- monoclinic ordered Ge₀.₅Si₀.₅As (#8): r2SCAN+rVV10 ΔHf -0.1 eV atom⁻¹
- orthorhombic DyNiAl₄ (#63): DFT (r2SCAN) ΔHf -0.6 eV atom⁻¹
- cubic Pd₆ZrO₈ (#225): DFT (r2SCAN) ΔHf -1.2 eV atom⁻¹
- orthorhombic Cu₃Au₃Nb₂Se₈ (#16): DFT (r2SCAN) ΔHf -0.5 eV atom⁻¹